Compound & Symmetry & System & Theory & Remark & Result \\
\hline
gas-phase dissociative electron attachment e⁻ + SiMe3(SH) → SiMe2(SH)⁻ + CH3 & - & - & r2SCAN-D4//ωB97X-D3(BJ) & not checked against measurements & thermochemical threshold energy at 0 K 2.33 eV \\
gas-phase dissociative electron attachment e⁻ + InMe(OAc) → In(OAc)⁻ + CH3 & - & - & r2SCAN-D4//ωB97X-D3(BJ) & not checked against measurements & thermochemical threshold energy at 0 K 0.39 eV \\
dissociation of adsorbed N$_{2}$H$_{4}$ into adsorbed NH$_{2}$NH and H on Cl-precovered Mo(110) (8.9 Cl atoms per nm²) & - & surface cell area 1.12 nm² & rev-vdW-DF2 & the barrier may be too high, as the path starts above the reactants' lowest state; the layer rearranges into a higher form than its reference, and a lower one may exist & N-H distance in the transition state (breaking bond) 1.34 Å; magnitude of the transition state's imaginary frequency (rigid slab) 1275 cm-1; net Bader charge on the adsorbate in the transition state -0.26 e; zero-point correction to the forward barrier -0.20 eV \\
a-InGaZnO$_4$ at a low density of 5.24 g/cm³ & - & O atom (neighbours Zn at 1.89 Å (which has 4 O), In at 2.02 Å (5 O), In at 2.09 Å (5 O)), quenched structure 3, no defects, broadening of 1 eV, energy axis shifted so the ZnO peak matches experiment & LAK with a full core hole on r2SCAN geometries & not checked against measurements; a learned potential made the glass & peak cross-section of the O K-edge absorption (1st of 4 peaks) 0.83 Mb; peak cross-section of the O K-edge absorption (2nd of 4 peaks) 0.88 Mb; peak cross-section of the O K-edge absorption (3rd of 4 peaks) 0.47 Mb; peak cross-section of the O K-edge absorption (4th of 4 peaks) 0.42 Mb \\
gas-phase reaction ScCl2(OMe) → ScCl2 + OMe & - & - & a collision-limit estimate on ωB97M-V//PBE0-D3(BJ) & not checked against measurements; unsure, as CCSD(T) disagrees & log10 of an upper bound on the high-pressure rate constant in s⁻¹ (200 °C) -35.0; log10 of an upper bound on the high-pressure rate constant in s⁻¹ (300 °C) -25.8; log10 of an upper bound on the high-pressure rate constant in s⁻¹ (400 °C) -19.4 \\
amorphous SiO2 with 4.1 OH per nm² & - & bis(tert-butylimido)bis(dimethylamido)molybdenum adsorbed on a full inhibitor layer of butylphosphonic acid (bound by BuPO3H2 + OH* → PC4H10O3* + H2O; 3.4 per nm²), 1.45 nm² cell & ωB97M-V//r2SCAN+rVV10 & not checked against measurements; one patch of a glass that a learned potential made; the slab has a lower form & molecular adsorption energy (negative if bound) -1.07 eV \\
layered hexagonal (held flat) AlN with Yb on 25% of the cation sites & - & stress-free, one quasi-random Al36Yb12N48 cell & HSE06 on r2SCAN+rVV10 geometries & not checked against measurements; 4f levels left out & highest filled level relative to the wurtzite phase's (aligned at the anions) 1.20 eV; lowest empty level relative to the wurtzite phase's (aligned at the anions) -0.24 eV \\
Ce-doped monoclinic HfO$_2$ (P21/c) with 6.25% of cation sites substituted & - & ε$_{xx}$ = ε$_{yy}$ = +2% referred to the polar phase's (001) plane, this phase's own lowest-energy orientation, one SQS realization, Hf$_{30}$Ce$_2$O$_{64}$ & r2SCAN+rVV10 & not checked against measurements & energy relative to the polar Pca21 film -60.7 meV per formula unit \\
gas-phase dissociation AsCl2(OEt) → AsCl2 + OEt & - & - & B2GP-PLYP-D3(BJ)//ωB97X-D3(BJ) & not checked against measurements; a structure keeps a stray imaginary mode & bond dissociation energy at 0 K 3.23 eV \\
thermal ALD of Al3Ta on Al-terminated Al3Ta(110) from Ta(CH3)3Cl2, then Al(N(CH3)2)3, then H2 & - & doses: 10 Pa for 2 s then 100 Pa for 10 s then 100 Pa for 10 s, with 5 s purges & a mean-field microkinetic model on optB88-vdW//rev-vdW-DF2 (worse than guessing on published processes) & this model missed its lab check; growth from the precursor alone may be false; the model has no sink for the precursor's carbon, so any that stays limits growth; saturation is unsure, as dense layers rebuild the surface; a dose's limit may be the assumed depth at some temperatures & lowest temperature of the ALD window (scanned from 50 to 400 °C) 375 °C \\
gallium mononitride (GaN) & P6$_3$mc & deformation-type intrinsic stacking fault (I2) on (0001), ε$_⊥$ = −3% (tension positive), energies as enthalpies at the resulting constant normal stress, period 50 Å & DFT (r2SCAN) & not checked against measurements & theoretical band gap narrowing 0.072 eV; valence band edge relative to the perfect crystal's 0.019 eV; conduction band edge relative to the perfect crystal's -0.053 eV \\
bare Cu(111) versus methylated amorphous SiO$_2$ (SiOCH model) with 2.8 Si-CH$_3$ per nm² and 1.4 OH per nm² & - & initial uptake of (diisopropylamino)silane after the inhibitor butanethiol (100 Pa; a layer with a one-molecule gap in each cell wherever it stays), precursor pressure of 10 Pa & transition-state theory on r2SCAN+rVV10 (no better than guessing on published processes) & this method missed its lab check on sticking probabilities; first steps on ideal surfaces, not a film's selectivity; one patch of a glass that a learned potential made; the slab may have a lower form; this approach missed its lab check on selectivity; uptake on Cu(111) may be too high & log10 of the uptake rate on Cu(111) over that on SiOCH (150 °C) -16.3; log10 of the uptake rate on Cu(111) over that on SiOCH (250 °C) -12.9 \\